First-principles data

Crystal & Symmetry & Case & Functional & Remark & Calculated VBM–CBM gap [eV] \\
\hline
Hf$_2$Co$_2$Au & P4/mbm, tetragonal & - & r2SCAN+rVV10 & - & 0.00 \\
RuCo2CuAl4 & I4/mmm & (100) surface, 3.9 Å film & PBEsol+DMFT & - & 0.00 \\
Fe$_2$PtCoNi$_5$ & Cm, monoclinic & - & PBEsol & - & 0.00 \\
Mn$_3$Co$_7$(101) surface & P4/mmm, tetragonal & 7.2 Å film & HSE06 & not the ground state & 0.00 \\
ZrMo$_2$O$_8$ & C2/c, monoclinic & - & B3PW91 & - & 4.65 \\
HfZrN$_2$ & Pmmn, orthorhombic & - & LDA & - & 0.00 \\
Hf$_2$TiIrO$_8$ & - & (010) thin film, about 10 Å thick ({110} on the underlying tetragonal axes), with Se for the outermost O & HSE06 & - & 0.00 \\
Cd$_4$HgSSe$_4$ & Imm2, orthorhombic & - & HISS & - & 1.56 \\